U2Cu3Al (P63/mmc): calculated and measured properties

### Density
| source | value | notes |
|---|---|---|
| r2SCAN | 11.56 g/cm³ | calculated |
| experiment | 12.48 g/cm³ | MgZn2 type, X-ray |